Computed values

At the GGA-PBEsol level, Fe5Sn2Si (space group Cmmm) (remark: not the ground state) shows a spin polarisation near the Fermi level of 14.46 % and a largest spin moment on one atom of 2.590 μB.

At the r²SCAN level, GaMnIr2 (space group P4/mmm) (magnetic configuration: parallel) (remark: doubtful: the average over energy may be far from the value at the Fermi level itself, and can even change the other way) shows a spin polarisation near the Fermi level of 75.78 %.

At the GGA-PBEsol level, Ce2PdPt5Al4 (space group Cmmm) shows a spin polarisation near the Fermi level of 51.75 % and a largest spin moment on one atom of 0.656 μB.

According to GGA-PBEsol, TiInF6 (space group R-3m) has a spin polarisation near the Fermi level of 6.31 %.

According to GGA-PBEsol, TiMnCo6 (space group P4/mmm) (remark: doubtful) has a spin polarisation near the Fermi level of -29.50 %.

At the SOGGA level, Ba2FeO5 (space group I4mm) (spins up-up-down) shows a spin polarisation near the Fermi level of 20.59 %, a largest spin moment on one atom of 1.558 μB and an energy relative to the parallel start of -0.013 meV per Fe atom.

At the GGA-PBEsol level, Mn5Fe2Co3 (space group P4/mmm) (-1% biaxial strain in the (100) plane) shows a spin polarisation near the Fermi level of 77.98 %, a largest spin moment on one atom of 2.618 μB, an energy relative to the unstrained cell of 1.945 meV/atom and a mean in-plane stress, positive in tension of -2.783 GPa.

At the r2SCAN+D3(BJ) level, NbMo2Se4Te2 (space group P-6m2) shows a spin polarisation near the Fermi level of 5.42 %.

According to WC, KTlRuF6 (space group F-43m) has a spin polarisation near the Fermi level of -100 % and a largest spin moment on one atom of 1.503 μB.

According to mBEEF, PaAsSe (space group P4/nmm) (remark: doubtful) has a spin polarisation near the Fermi level of 76.10 %.

According to GGA-PBEsol, BiVF6 (space group Fm-3m) has a spin polarisation near the Fermi level of 100 % and a largest spin moment on one atom of 1.805 μB.

According to r²SCAN, BaScRhO6 (space group P-31c) (-3% biaxial strain in the (0001) plane, other dimensions held) (remark: doubtful: the average over energy may be far from the value at the Fermi level itself, and can even change the other way) has a spin polarisation near the Fermi level of 36.71 %.

At the DFT-LDA level, MnMoP2 (space group P6_3/mmc) (remark: doubtful) shows a spin polarisation near the Fermi level of -7.82 %.

At the GGA-PBEsol level, HoIr3Cu2 (space group P6/mmm) (at the lattice parameters of HoCo3Cu2) shows a spin polarisation near the Fermi level of -51.07 % and a largest spin moment on one atom of 3.643 μB.

At the GGA-PBEsol level, PtFe6Ni7 (space group P4/mmm) shows a spin polarisation near the Fermi level of -33.61 % and a largest spin moment on one atom of 2.610 μB.

According to HSE03, Ni2Cu4Al (space group R3m) (-1.6% biaxial strain parallel to (0001)) (remark: doubtful) has a spin polarisation near the Fermi level of -16.33 %.

At the WC level, MnWP2 (space group P6_3/mmc) (remark: doubtful) shows a spin polarisation near the Fermi level of -10.24 %.

According to r²SCAN, Eu4Sb2O (space group I4/mmm) (+2.4% biaxial strain in the (001) plane) has a spin polarisation near the Fermi level of 98.64 % and a largest spin moment on one atom of 6.579 μB.

According to SOGGA11, Ag7Ni2 (space group I4/mmm) (starting from the Immm structure) (remark: doubtful) has a spin polarisation near the Fermi level of -50.64 %.

According to LAK, TaRuPt4 (space group F-43m) has a spin polarisation near the Fermi level of -34.91 % and a largest spin moment on one atom of 1.982 μB.

At the mBEEF level, MoReTe4 (space group P-6m2) shows a spin polarisation near the Fermi level of 53.24 % and a largest spin moment on one atom of 0.781 μB.

At the v2-sregTM level, Co2Ga2Se5 (space group P-3m1) (at 3 GPa) shows a spin polarisation near the Fermi level of 99.58 % and a largest spin moment on one atom of 1.107 μB.

According to DFT-LDA, UCuSb (space group P6_3/mmc) has a spin polarisation near the Fermi level of 23.66 % and a largest spin moment on one atom of 1.705 μB.

According to r2SCAN+rVV10, CoNiCl6 (space group P-31m) (uniaxial strain ∥ [0001]: +3%, transverse dimensions constant) has a spin polarisation near the Fermi level of 98.49 % and a largest spin moment on one atom of 1.051 μB.

According to r²SCAN, U3ReO12 (space group Im-3m) (remark: doubtful: the run may have ended in a false, metastable or unconverged electronic or spin state) has a spin polarisation near the Fermi level of 28.46 % and a largest spin moment on one atom of 0.363 μB.

At the LDA+U level, GaCoF6 (space group R-3) shows a spin polarisation near the Fermi level of -100 % and a largest spin moment on one atom of 3.211 μB.

At the mTASK level, LaCoZn3 (space group Pm-3m) (at 15 GPa) (remark: doubtful) shows a spin polarisation near the Fermi level of -12.87 % and a largest spin moment on one atom of 1.306 μB.

At the HSE level, Cr3Au (space group Pm-3n) (on the lattice of V3Au) (remark: doubtful) shows a spin polarisation near the Fermi level of -30.03 %.

At the vdW-DF-cx level, ScMn2 (space group Fd-3m) shows a spin polarisation near the Fermi level of 21.35 %.

At the DFT-LDA level, Ti5Co3 (space group P4/mmm) (at a pressure of 6 GPa) (remark: doubtful: the result may owe much to the strain of another method's geometry) shows a spin polarisation near the Fermi level of 0.08 % and a largest spin moment on one atom of 0.168 μB.

According to GGA-PBEsol, Rh3Co (space group P6_3/mmc) has a spin polarisation near the Fermi level of 6.95 % and a largest spin moment on one atom of 1.913 μB.

According to GGA-PBEsol, DyInCu3Au (space group R3m) has a spin polarisation near the Fermi level of -84.37 % and a largest spin moment on one atom of 4.644 μB.